Calculated properties

## SOBr2 (space group Pca21)
r2SCAN+D4 results
formation energy: -0.43 eV per atom

## sodium manganese trifluoride (NaMnF3) (space group P1)
DFT-HSE06 results
formation energy: -2.88 eV per atom

## Ag3Rb3Sb2 (space group R-3m)
DFT-HSE06 results
formation energy: -0.40 eV per atom

## Fe2K3Ge2S8 (space group P-1)
DFT-r2SCAN results
formation energy: -0.86 eV per atom

## Be2CaF6 (space group C2)
DFT-HSE06 results
formation energy: -3.61 eV per atom

## HgK2GeSe4 (space group I-42m)
r2SCAN+rVV10 results
formation energy: -0.84 eV per atom

## Hg4SO4 (space group C222)
DFT-r2SCAN results
formation energy: -0.75 eV per atom

## RuRbP (space group P4/nmm)
rev-vdW-DF2 results
formation energy: -0.53 eV per atom

## GaCo4Ca2P3 (space group Amm2)
DFT-r2SCAN results
formation energy: -0.73 eV per atom

## ferric oxide (Fe2O3) (space group P3121)
DFT-PBE results
formation energy: -1.25 eV per atom
experiment: Fe2O3 (α, R-3c): formation enthalpy = -824.2 kJ/mol (298 K)

## nickel trifluoride (NiF3) (space group R-3)
r2SCAN+U results
formation energy: -1.85 eV per atom

## AgN2Cl2 (space group Pnma)
DFT-PBEsol results
formation energy: -0.22 eV per atom

## Ag2Cr2O7 (space group P-1)
r2SCAN+U results
formation energy: -1.27 eV per atom
experiment: formation enthalpy = -1218 kJ/mol (298 K)

## PdAgCs2Cl5 (space group P4/mmm)
DFT-r2SCAN results
formation energy: -1.44 eV per atom

## Ni4MgNa3O8 (space group P2/m)
DFT-r2SCAN results
formation energy: -1.55 eV per atom

## Sn2Rb2O3 (space group R-3m)
DFT-r2SCAN results
formation energy: -1.57 eV per atom

## CeRu2Si2 (space group I4/mmm)
DFT-r2SCAN results
formation energy: -0.94 eV per atom

## Be4Rh5Ge (space group C2/m)
DFT-r2SCAN results
formation energy: -0.67 eV per atom

## Pb4AuRb3 (space group Pmmn)
DFT-r2SCAN results
formation energy: -0.37 eV per atom

## AuMgCsSe2 (space group Cmme)
DFT-r2SCAN results
formation energy: -1.15 eV per atom

## BaHf(BO3)2 (space group P21/m)
DFT-PBE results
formation energy: -2.90 eV per atom

## Ga2BeIr2Nb2 (space group P-4m2)
DFT-r2SCAN results
formation energy: -0.53 eV per atom

## PtNi2Mn (space group I4/mmm)
DFT-r2SCAN results
formation energy: -0.28 eV per atom

## half-Heusler AuLiSb
DFT-r2SCAN results
formation energy: -0.34 eV per atom

## V2CrMgO6 (space group R3)
r2SCAN+rVV10 results
formation energy: -2.71 eV per atom

## U2RbO6 (space group Pmc21)
DFT-r2SCAN results
formation energy: -3.21 eV per atom

## KPdCrF6 (space group R3)
r2SCAN+U results
formation energy: -2.51 eV per atom

## Lu2MoO10Se2 (space group P-1)
DFT-r2SCAN results
formation energy: -2.27 eV per atom

## V2CrAlO6 (space group R3)
r2SCAN+U results
formation energy: -2.69 eV per atom

## ZrHfSe4 (space group P2/m)
r2SCAN+rVV10 results
formation energy: -1.56 eV per atom

## Ni2Sr6O9 (space group I4/m)
DFT-r2SCAN results
formation energy: -2.40 eV per atom

## Lu3SbF12 (space group Pm)
DFT-r2SCAN results
formation energy: -3.88 eV per atom